At the PBEsol level, Si: silicon with 1 N and 2 Si added, structure 6d626b shows an energy from the start of 0.43 eV.